Computed values

* monoclinic tungsten arsenide WAs2 (C2/m, no. 12): PET-OMat-S (machine-learned potential) volume per atom 17.4 Å^3/atom